## K3Y2InS6 (space group C2/m)
r2SCAN+rVV10 results
formation energy: -1.8 eV atom⁻¹

## NiIrSn2 (space group Pnnm)
DFT (r2SCAN) results
formation energy: -0.3 eV atom⁻¹

## MoCoAs2 (space group P63/mmc)
DFT (r2SCAN) results
formation energy: -0.3 eV atom⁻¹

## YScCr2B8 (space group Pmc21)
DFT (r2SCAN) results
formation energy: -0.7 eV atom⁻¹

## Fe4Co (space group R-3m)
DFT (r2SCAN) results
formation energy: -0.1 eV atom⁻¹

## Rb5LiO2Te (space group P4/mmm)
r2SCAN+rVV10 results
formation energy: -1.3 eV atom⁻¹

## Ca2Cu3Ga5 (space group P-4m2)
DFT (r2SCAN) results
formation energy: -0.3 eV atom⁻¹

## Y4IrGa12 (space group Im-3m)
DFT (r2SCAN) results
formation energy: -0.7 eV atom⁻¹

## BaCa3Al8 (space group P3m1)
DFT (r2SCAN) results
formation energy: -0.3 eV atom⁻¹

## Ca3ScGa4 (space group P4/mmm)
DFT (r2SCAN) results
formation energy: -0.5 eV atom⁻¹

## Rb2Na2TeSe (space group P4mm)
r2SCAN+rVV10 results
formation energy: -1.2 eV atom⁻¹

## Sr3Au2P4 (space group C2/m)
DFT (r2SCAN) results
formation energy: -0.9 eV atom⁻¹

## La(OH)S (space group P2_1/m)
DFT (r2SCAN) results
formation energy: -2.3 eV atom⁻¹

## CsHgAuSe2 (space group Cmme)
r2SCAN+rVV10 results
formation energy: -0.6 eV atom⁻¹

## MgAgAs-type LuAuSn
DFT (r2SCAN) results
formation energy: -0.9 eV atom⁻¹

## PdGaO2 (space group P6_3/mmc)
DFT (r2SCAN) results
formation energy: -1.4 eV atom⁻¹

## V12Au3Ge (space group Pmmm)
DFT (r2SCAN) results
formation energy: -0.2 eV atom⁻¹

## Y6Ag2C (space group P21/c)
DFT (r2SCAN) results
formation energy: -0.3 eV atom⁻¹

## BaCaHgBi2 (space group Cmc2_1)
r2SCAN+rVV10 results
formation energy: -0.9 eV atom⁻¹

## BaSr2Zn2Ge2 (space group R-3m)
r2SCAN+rVV10 results
formation energy: -0.5 eV atom⁻¹

## SnBi2Sb (space group R-3m)
r2SCAN+rVV10 results
formation energy: 0.1 eV atom⁻¹

## Cs2Hf(BO3)2 (space group R-3m)
r2SCAN+rVV10 results
formation energy: -2.9 eV atom⁻¹

## Ra2MnZrO6 (space group Fm-3m)
r2SCAN+U results
formation energy: -3.0 eV atom⁻¹

## Ni2PtGe (space group P4/mmm)
DFT (r2SCAN) results
formation energy: -0.3 eV atom⁻¹

## SrCu6Al6 (space group Immm)
DFT (r2SCAN) results
formation energy: -0.3 eV atom⁻¹

## K2PbNpO6 (space group Fm-3m)
DFT (r2SCAN) results
formation energy: -2.2 eV atom⁻¹

## Ca3Cu6Ga5 (space group Immm)
DFT (r2SCAN) results
formation energy: -0.3 eV atom⁻¹

## La2AgAl4Ge3 (space group P-4m2)
DFT (r2SCAN) results
formation energy: -0.4 eV atom⁻¹

## Ce3Mg2Pt3Ga (space group Amm2)
DFT (r2SCAN) results
formation energy: -1.0 eV atom⁻¹

## KSr2PuO6 (space group P2_1/c)
r2SCAN+U results
formation energy: -2.8 eV atom⁻¹

## Ba3Mg4Sn4 (space group Immm)
DFT (r2SCAN) results
formation energy: -0.6 eV atom⁻¹

## magnesium polonide (MgPo) (space group F-43m)
r2SCAN+rVV10 results
formation energy: -0.7 eV atom⁻¹